the yttrium gallium germanide YGaGe2 in No. 123 was studied in PBEsol, where its bulk modulus equals 81 GPa.
the lanthanum palladium zinc oxide La2PdZnO6 in No. 148 was studied in PBEsol, where its bulk modulus equals 166 GPa.
Within PBEsol, ZrAgSn intermetallic in No. 216 is found to have a bulk modulus of 106 GPa.
RuRh4Al5 in P4/m was studied in PBEsol, where its bulk modulus equals 215 GPa.
Within PET-OMat-S (machine-learned potential), Zr2FeHg intermetallic in No. 123 is found to have a bulk modulus of 101 GPa.
Within LDA, Tl3TaTe4 in I-43m is found to have a bulk modulus of 28 GPa.
Within HISS, MgYScAl intermetallic in No. 216 is found to have a bulk modulus of 64 GPa.
Within PBEsol, LiC2Se2 in No. 12 is found to have a bulk modulus of 17 GPa.
ScTiAuGa intermetallic in No. 99 was studied in MACE-MPA-0 (machine-learned potential), where its bulk modulus equals 101 GPa.
AuCu4Sn intermetallic in No. 216 was studied in PET-MAD-S 1.6 (machine-learned potential), where its bulk modulus equals 115 GPa.
the magnesium neodymium platinum germanide MgNdPtGe2 in No. 119 was studied in PET-OMat-S (machine-learned potential), where its bulk modulus equals 92 GPa.
Within EAM (force field), NiCu2Al intermetallic in No. 216 is found to have a bulk modulus of 110 GPa.
Pd3Al in I4/mcm was studied in EAM (force field) (remark: doubtful), where its bulk modulus equals 153 GPa.
Within PET-OMAD-S (machine-learned potential), Cu3Au3Ga2 intermetallic in No. 69 is found to have a bulk modulus of 133 GPa.
the hafnium tungsten nitride HfWN in No. 157 was studied in PBEsol, where its bulk modulus equals 278 GPa.
Within r2SCAN, ordered In0.4Ga0.4Al0.2Sb in No. 119 is found to have a bulk modulus of 49 GPa.